Relaxed structures from a DFT study of these cases:
- a parallel bilayer of H-WTe2 in AbA BcB stacking; sites lettered from the bottom, anions in capitals
- a parallel bilayer of H-WTe2 midway between AbA BcB and AbA CaC stacking; sites lettered from the bottom, anions in capitals
- a parallel bilayer of H-WTe2 in AbA AbA stacking; sites lettered from the bottom, anions in capitals
- a parallel bilayer of H-WTe2 sliding from AbA BcB to AbA CaC stacking; sites lettered from the bottom, anions in capitals
- a parallel bilayer of H-WTe2 with its upper layer shifted 1/6 of the cell's long diagonal from AbA AbA stacking; sites lettered from the bottom, anions in capitals
- a parallel bilayer of H-WTe2 with its upper layer shifted 5/12 of the cell's long diagonal from AbA AbA stacking; sites lettered from the bottom, anions in capitals

They can include metastable forms, forms that only their symmetry keeps from distorting, and reference structures, such as a clean host or a free molecule. Many lattices were held, and may come from another functional.

A free-standing sheet (4 Te and 2 W atoms), relaxed in r2SCAN+rVV10:
6
Lattice="3.0664 -1.7704 0 3.0664 1.7704 0 0 0 25" pbc="T T F"
Te 0 0 6.767
W 2.044 0 8.567
Te 0 0 10.368
Te 0 0 14.632
W 2.044 0 16.433
Te 0 0 18.233

A free-standing sheet (4 Te and 2 W atoms), relaxed in r2SCAN+rVV10 with the layers' lateral shift held:
6
Lattice="3.0664 -1.7704 0 3.0664 1.7704 0 0 0 25" pbc="T T F"
Te 0.003 0 6.901
W 2.045 0 8.701
Te 6.129 0 10.502
Te 1.026 0 14.498
W 3.066 0 16.299
Te 1.019 0 18.099

A free-standing sheet (4 Te and 2 W atoms), relaxed in r2SCAN+rVV10:
6
Lattice="3.0664 -1.7704 0 3.0664 1.7704 0 0 0 25" pbc="T T F"
Te 0 0 7.103
W 2.044 0 8.902
Te 0 0 10.704
Te 2.044 0 14.297
W 4.088 0 16.097
Te 2.044 0 17.897

A free-standing sheet (4 Te and 2 W atoms), relaxed in r2SCAN+rVV10 with the layers' lateral shift held:
6
Lattice="3.0664 -1.7704 0 3.0664 1.7704 0 0 0 25" pbc="T T F"
Te 6.131 0 7.066
W 2.044 0 8.866
Te 0.002 0 10.667
Te 2.554 0 14.333
W 4.6 0 16.134
Te 2.557 0 17.934

A free-standing sheet (4 Te and 2 W atoms), relaxed in r2SCAN+rVV10 with the layers' lateral shift held:
6
Lattice="3.0664 -1.7704 0 3.0664 1.7704 0 0 0 25" pbc="T T F"
Te 0 0 7.037
W 2.044 0 8.836
Te 0 0 10.638
Te 3.067 0 14.362
W 5.111 0 16.164
Te 3.066 0 17.963

A free-standing sheet (4 Te and 2 W atoms), relaxed in rev-vdW-DF2:
6
Lattice="3.0577 -1.7654 0 3.0577 1.7654 0 0 0 25" pbc="T T F"
Te 0 0 6.77
W 2.038 0 8.59
Te 0 0 10.412
Te 0 0 14.588
W 2.038 0 16.41
Te 0 0 18.23

A free-standing sheet (4 Te and 2 W atoms), relaxed in rev-vdW-DF2 with the layers' lateral shift held:
6
Lattice="3.0577 -1.7654 0 3.0577 1.7654 0 0 0 25" pbc="T T F"
Te 0.004 0 6.908
W 2.039 0 8.728
Te 6.111 0 10.551
Te 1.023 0 14.449
W 3.057 0 16.272
Te 1.016 0 18.092

A free-standing sheet (4 Te and 2 W atoms), relaxed in rev-vdW-DF2:
6
Lattice="3.0577 -1.7654 0 3.0577 1.7654 0 0 0 25" pbc="T T F"
Te 0 0 7.126
W 2.038 0 8.945
Te 0 0 10.769
Te 2.038 0 14.232
W 4.077 0 16.053
Te 2.038 0 17.874

A free-standing sheet (4 Te and 2 W atoms), relaxed in rev-vdW-DF2 with the layers' lateral shift held:
6
Lattice="3.0577 -1.7654 0 3.0577 1.7654 0 0 0 25" pbc="T T F"
Te 6.113 0 7.085
W 2.038 0 8.905
Te 0.002 0 10.728
Te 2.546 0 14.273
W 4.587 0 16.095
Te 2.55 0 17.915

A free-standing sheet (4 Te and 2 W atoms), relaxed in rev-vdW-DF2 with the layers' lateral shift held:
6
Lattice="3.0577 -1.7654 0 3.0577 1.7654 0 0 0 25" pbc="T T F"
Te 0 0 7.054
W 2.039 0 8.874
Te 0 0 10.696
Te 3.058 0 14.304
W 5.096 0 16.126
Te 3.057 0 17.946

A free-standing sheet (4 Te and 2 W atoms), relaxed in optB86b-vdW:
6
Lattice="3.0544 -1.7635 0 3.0544 1.7635 0 0 0 25" pbc="T T F"
Te 0 0 6.768
W 2.036 0 8.588
Te 0 0 10.412
Te 0 0 14.588
W 2.036 0 16.412
Te 0 0 18.232

A free-standing sheet (4 Te and 2 W atoms), relaxed in optB86b-vdW with the layers' lateral shift held:
6
Lattice="3.0544 -1.7635 0 3.0544 1.7635 0 0 0 25" pbc="T T F"
Te 0.004 0 6.905
W 2.037 0 8.725
Te 6.105 0 10.549
Te 1.022 0 14.451
W 3.054 0 16.275
Te 1.015 0 18.095

A free-standing sheet (4 Te and 2 W atoms), relaxed in optB86b-vdW:
6
Lattice="3.0544 -1.7635 0 3.0544 1.7635 0 0 0 25" pbc="T T F"
Te 0 0 7.12
W 2.036 0 8.94
Te 0 0 10.765
Te 2.036 0 14.236
W 4.073 0 16.058
Te 2.036 0 17.88

A free-standing sheet (4 Te and 2 W atoms), relaxed in optB86b-vdW with the layers' lateral shift held:
6
Lattice="3.0544 -1.7635 0 3.0544 1.7635 0 0 0 25" pbc="T T F"
Te 6.107 0 7.081
W 2.036 0 8.901
Te 0.002 0 10.725
Te 2.544 0 14.276
W 4.582 0 16.098
Te 2.547 0 17.919

A free-standing sheet (4 Te and 2 W atoms), relaxed in optB86b-vdW with the layers' lateral shift held:
6
Lattice="3.0544 -1.7635 0 3.0544 1.7635 0 0 0 25" pbc="T T F"
Te 0 0 7.048
W 2.036 0 8.869
Te 0 0 10.692
Te 3.055 0 14.308
W 5.091 0 16.131
Te 3.054 0 17.952

A free-standing sheet (4 Te and 2 W atoms), relaxed in LDA:
6
Lattice="3.0091 -1.7373 0 3.0091 1.7373 0 0 0 25" pbc="T T F"
Te 0 0 6.782
W 2.006 0 8.588
Te 0 0 10.397
Te 0 0 14.603
W 2.006 0 16.412
Te 0 0 18.218

A free-standing sheet (4 Te and 2 W atoms), relaxed in LDA with the layers' lateral shift held:
6
Lattice="3.0091 -1.7373 0 3.0091 1.7373 0 0 0 25" pbc="T T F"
Te 0.003 0 6.945
W 2.006 0 8.751
Te 6.015 0 10.56
Te 1.006 0 14.44
W 3.009 0 16.249
Te 1 0 18.055

A free-standing sheet (4 Te and 2 W atoms), relaxed in LDA:
6
Lattice="3.0091 -1.7373 0 3.0091 1.7373 0 0 0 25" pbc="T T F"
Te 0 0 7.205
W 2.006 0 9.01
Te 0 0 10.821
Te 2.006 0 14.18
W 4.012 0 15.988
Te 2.006 0 17.796

A free-standing sheet (4 Te and 2 W atoms), relaxed in LDA with the layers' lateral shift held:
6
Lattice="3.0091 -1.7373 0 3.0091 1.7373 0 0 0 25" pbc="T T F"
Te 6.016 0 7.155
W 2.006 0 8.961
Te 0.003 0 10.772
Te 2.506 0 14.229
W 4.514 0 16.038
Te 2.509 0 17.845

A free-standing sheet (4 Te and 2 W atoms), relaxed in LDA with the layers' lateral shift held:
6
Lattice="3.0091 -1.7373 0 3.0091 1.7373 0 0 0 25" pbc="T T F"
Te 6.018 0 7.116
W 2.006 0 8.922
Te 0.001 0 10.732
Te 3.01 0 14.268
W 5.015 0 16.078
Te 3.008 0 17.884

A free-standing sheet (4 Te and 2 W atoms), relaxed in r2SCAN+rVV10 with the layers' lateral shift held:
6
Lattice="3.0664 -1.7704 0 3.0664 1.7704 0 0 0 25" pbc="T T F"
Te 3.066 1.766 6.979
W 2.044 0 8.779
Te 3.066 -1.766 10.58
Te 3.066 0.438 14.42
W 5.111 0.443 16.221
Te 3.066 0.447 18.021
